Calculated properties

* reaction Si3H8* + Cl* → SiH3SiH2SiH2* + HCl* on Si-terminated MnP-type RhSi(011) (axes b < a < c) precovered with 7.6 Cl per nm², slab cell with a surface area of 1.58 nm²: optB88-vdW//rev-vdW-DF2 (remark: the same calculation in rev-vdW-DF2 missed its lab check on clean surfaces' barriers; the layer rearranges into a higher form than its reference, and a lower one may exist; it binds differently on the clean surface; the clean surface's value is doubtful) ΔΔE_TS (covered − clean, each vs. gas phase) 1.49 eV
* the reaction SiH3Cl* → SiH3* + Cl* on Ni/Si-terminated NiSi(111) precovered with 6.9 Cl per nm², 1.16 nm² cell: r²SCAN+rVV10//rev-vdW-DF2 (remark: the same calculation in rev-vdW-DF2 missed its lab check on clean surfaces' barriers; the surface itself rearranges; the layer rearranges into a higher form than its reference, and a lower one may exist; the clean surface was searched harder than the layer; DFT didn't follow the whole path; it binds differently on the clean surface) ΔΔE_TS (covered − clean, each vs. gas phase) 0.91 eV
* Cl transfer to the surface (AlCl3* → AlCl2* + Cl*) on the Al-terminated Al3Ti(110) slab with a preadsorbed I layer of 6.4 atoms nm⁻², slab cell with a surface area of 1.4 nm²: r²SCAN+rVV10//rev-vdW-DF2 (remark: the same calculation in rev-vdW-DF2 missed its lab check on clean surfaces' barriers; the layer has a lower arrangement that the search missed; the saddle has no imaginary mode on a rigid slab; getting through the layer probably has a higher barrier; the saddle is mainly another motion than the bond's breaking; it binds differently on the clean surface) ΔΔE_TS (covered − clean, each vs. gas phase) 2.50 eV
* reaction Ru(C2H5)Cp(CO)2* → Ru(C2H5)(CO)2* + (Cp)* on Ru(10-15) precovered with 8.9 CO per nm², slab cell with a surface area of 1.69 nm²: RPBE//rev-vdW-DF2 (remark: the barrier may be far too high, as the path may not begin at the reactant's lowest pose; DFT didn't follow the whole path; it binds differently on the clean surface; the clean surface's value is doubtful) ΔΔE_TS (covered − clean, each vs. gas phase) 4.42 eV
* surface reaction SiH3Cl* → SiH3* + Cl* over CoSi(100) (Co/Si termination) at an acac coverage of 2.6 per nm², 1.56 nm² cell, acac: acetylacetonate: optB88-vdW//rev-vdW-DF2 (remark: the same calculation in rev-vdW-DF2 missed its lab check on clean surfaces' barriers; the barrier may be too high, as the path starts above the reactants' lowest state; the clean surface's cell may differ in width) ΔΔE_TS (covered − clean, each vs. gas phase) 1.18 eV
* MoO2Br2(ads) → MoOBr2(ads) + O(ads) on MoSi2(112) (tetragonal, Si termination, Cl precoverage 8.1 nm⁻²), slab cell with a surface area of 1.24 nm²: RPBE//rev-vdW-DF2 (remark: the layer has a lower arrangement that the search missed; the surface itself rearranges; the layer rearranges into a higher form than its reference, and a lower one may exist; may include a further rebuilding of the surface; it binds differently on the clean surface) ΔΔE_TS (covered − clean, each vs. gas phase) 3.23 eV
* H transfer to the surface (SiH3N(CH3)2* → SiH2N(CH3)2* + H*) on the Si-terminated TaSi2(10-12) slab with a preadsorbed F layer of 15.7 atoms nm⁻², slab cell with a surface area of 1.53 nm²: optB88-vdW//rev-vdW-DF2 (remark: the same calculation in rev-vdW-DF2 missed its lab check on clean surfaces' barriers; the layer has a lower arrangement that the search missed; the barrier may be too high, as the path starts above the reactants' lowest state; the surface itself rearranges; counts from the reactant's rearranged layer; the top may be too high, as its layer is in a higher form than the reactant's; the search may have missed a lower arrangement of the layer; may include a further rebuilding of the surface; it binds differently on the clean surface) ΔΔE_TS (covered − clean, each vs. gas phase) 1.37 eV
* dissociation of adsorbed Al(CH3)2Cl into adsorbed Al(CH3)Cl and CH3 on Al/Ni-terminated NiAl(110) with 1.2 1,4-diisopropyl-1,4-diazabutadiene (iPr-dad) per nm² already adsorbed, 1.64 nm² cell, iPr-dad: 1,4-diisopropyl-1,4-diazabutadiene: rev-vdW-DF2 (remark: this method missed its lab check on clean surfaces' barriers; the clean surface's cell may differ in width) ΔΔE_TS (covered − clean, each vs. gas phase) -0.04 eV
* splitting of adsorbed SiCl4 into adsorbed SiCl3 and one Cl adatom on the Si-terminated (112) face of tetragonal WSi2 precovered with chlorine at an areal density of 4.8 atoms/nm², slab cell with a surface area of 1.24 nm²: RPBE//rev-vdW-DF2 (remark: the barrier may be too high, as the path starts above the reactants' lowest state; the surface itself rearranges; the layer rearranges into a higher form than its reference, and a lower one may exist; the clean surface's value is doubtful) ΔΔE_TS (covered − clean, each vs. gas phase) 2.18 eV
* the reaction CH3CH2I* → C2H5* + I* on Ir(111) precovered with 1.9 (MeCp) per nm², 1.61 nm² cell: optB88-vdW//rev-vdW-DF2 (remark: the same calculation in rev-vdW-DF2 missed its lab check on clean surfaces' barriers; the clean surface's cell may differ in width; further bonds break past the saddle) ΔΔE_TS (covered − clean, each vs. gas phase) 0.32 eV
* reaction Rh(C2H4)2(Cp)* + H* → Rh(C2H4)2* + CpH* on Rh(111) precovered with 12.7 H per nm², slab cell with a surface area of 1.57 nm²: optB88-vdW//rev-vdW-DF2 (remark: the same calculation in rev-vdW-DF2 missed its lab check on clean surfaces' barriers; the barrier may be too high, as the path starts above the reactants' lowest state; only an estimate, as no saddle converged; the clean surface's cell may differ in width; the clean surface's value is doubtful) ΔΔE_TS (covered − clean, each vs. gas phase) 1.52 eV
* reaction Al(CH3)3* → Al(CH3)2* + CH3* on Al/Sc-terminated Al3Sc(111) precovered with 3.0 (Cp) per nm², slab cell with a surface area of 2.03 nm²: r²SCAN+rVV10//rev-vdW-DF2 (remark: the same calculation in rev-vdW-DF2 missed its lab check on clean surfaces' barriers; the surface itself rearranges; may include a further rebuilding of the surface; it binds differently on the clean surface; the clean surface's cell may differ in width) ΔΔE_TS (covered − clean, each vs. gas phase) 1.02 eV
* the reaction TiCpCl3* → TiCpCl2* + Cl* on Si-terminated C54-TiSi2(111) precovered with 3.7 N(CH3)2 per nm², 1.36 nm² cell: optB88-vdW//rev-vdW-DF2 (remark: the same calculation in rev-vdW-DF2 missed its lab check on clean surfaces' barriers; the layer rearranges into a higher form than its reference, and a lower one may exist; it binds differently on the clean surface) ΔΔE_TS (covered − clean, each vs. gas phase) 0.59 eV
* reaction Cu(hfac)(cod)* → Cu(CF3C(O)CC(CF3)O)(cod)* + H* on Al-terminated θ-CuAl2(001) precovered with 3.8 C2H5 per nm², 1.83 nm² cell, cod: 1,5-cyclooctadiene, hfac: hexafluoroacetylacetonate: r²SCAN+rVV10//rev-vdW-DF2 (remark: the same calculation in rev-vdW-DF2 missed its lab check on clean surfaces' barriers; the surface itself rearranges; the layer rearranges into a higher form than its reference, and a lower one may exist; it binds differently on the clean surface) ΔΔE_TS (covered − clean, each vs. gas phase) 0.60 eV
* Cl transfer to the surface (SiCl2* → SiCl* + Cl*) on the Si-terminated Mo3Si(110) slab with a preadsorbed N layer of 14.8 atoms nm⁻², slab cell with a surface area of 1.35 nm²: optB88-vdW//rev-vdW-DF2 (remark: the same calculation in rev-vdW-DF2 missed its lab check on clean surfaces' barriers; the layer has a lower arrangement that the search missed; the surface itself rearranges; may include a further rebuilding of the surface) ΔΔE_TS (covered − clean, each vs. gas phase) -0.32 eV
* H abstraction from (CH3)2NNH2* to give CH3N(CH2)NH2* and H* on Mo(110) bearing 1.7 PhEt per nm², 1.75 nm² cell, PhEt: ethylbenzene: rev-vdW-DF2 (remark: this method missed its lab check on clean surfaces' barriers; the search may have missed a lower arrangement of the layer; the clean surface's cell may differ in width) ΔΔE_TS (covered − clean, each vs. gas phase) 0.32 eV
* the reaction AlI* → Al* + I* on Al/Co-terminated CoAl(110) precovered with 6.6 O per nm², 0.91 nm² cell: rev-vdW-DF2 (remark: this method missed its lab check on clean surfaces' barriers; the clean surface's value is doubtful) ΔΔE_TS (covered − clean, each vs. gas phase) -0.29 eV
* Cl elimination from adsorbed Si2Cl6 to adsorbed SiCl2SiCl3 on Si-terminated PtSi(011) (lattice axes b < a < c) carrying 17.7 Pt/nm², slab cell with a surface area of 1.58 nm²: RPBE//rev-vdW-DF2 (remark: it binds differently on the clean surface) ΔΔE_TS (covered − clean, each vs. gas phase) -0.26 eV
* Ir(CH2CHCH)* → Ir* + CH2CHCH* on the Al/Ir-terminated IrAl(110) surface with 5.9 Al(CH3) nm⁻² preadsorbed, slab cell with a surface area of 1.02 nm²: r²SCAN+rVV10//rev-vdW-DF2 (remark: the same calculation in rev-vdW-DF2 missed its lab check on clean surfaces' barriers; the clean surface was searched harder than the layer; the saddle is mainly another motion than the bond's breaking) ΔΔE_TS (covered − clean, each vs. gas phase) 0.12 eV
* elementary step SiH3N(CH3)2* ⟶ N(CH3)2* + SiH3* on NbSi2(10-12) (Si termination) precovered with 7.8 CH3/nm², slab cell with a surface area of 1.53 nm²: r²SCAN+rVV10//rev-vdW-DF2 (remark: the same calculation in rev-vdW-DF2 missed its lab check on clean surfaces' barriers; the saddle has no imaginary mode on a rigid slab; the surface itself rearranges; the layer rearranges into a higher form than its reference, and a lower one may exist; may include a further rebuilding of the surface; it binds differently on the clean surface) ΔΔE_TS (covered − clean, each vs. gas phase) 2.59 eV
* reaction Ti(CH3)Cl3* + Al* → Ti(CH3)Cl2* + AlCl* on Al-terminated γ-TiAl(110) precovered with 17.5 Al per nm², slab cell with a surface area of 1.37 nm²: optB88-vdW//rev-vdW-DF2 (remark: the same calculation in rev-vdW-DF2 missed its lab check on clean surfaces' barriers; only an estimate, as no saddle converged; it binds differently on the clean surface; the top lies below the separated reactants or products) ΔΔE_TS (covered − clean, each vs. gas phase) 1.40 eV